First-principles data

gas-phase reaction Rh(iPr-amd)(chd) + NH3 → Rh(NH2)(chd) + HiPr-amd, chd: 1,3-cyclohexadiene, iPr-amd: N,N'-diisopropylacetamidinato
functional: r2SCAN-D4//PBE0-D3(BJ)
remark: not checked against measurements
reaction enthalpy at 298 K: 103.3 kJ/mol

clean MgO(100) slab, reaction Mg* + 2 HCl(g) + PMe3(g) → Mg vacancy holding 2 H + MgCl2(PMe3)(g) at a top Mg atom (originally bonded to 5 O), 1.41 nm² cell
functional: r2SCAN+rVV10
remark: not checked against measurements
overall reaction energy per atom removed: -0.13 eV

Al substituting for In near the a-HfO2/a-In2O3 interface, 0.3 Å into the amorphous In2O3 from interface 1
functional: HISS
remark: one site in one model; shallow levels aren't counted
stable charge across the gap of amorphous In2O3: 0.00 e

amorphous In-Ga-Zn oxide (In:Ga:Zn = 1:3:2), O atom (bonded to 1 In, 2 Ga and 1 Zn; 3.54 Å from the defect) at an O vacancy (charge 0; the missing O was bonded to 2 In, 1 Ga and 1 Zn; nearest metals In at 1.8 Å, In at 1.9 Å, Ga at 2.2 Å, Zn at 2.5 Å and Ga at 3.6 Å)
functional: HSE06 on r2SCAN geometries
remark: such values missed their lab check; a learned potential made the glass
quadrupole coupling C_Q of ¹⁷O: 2.34 MHz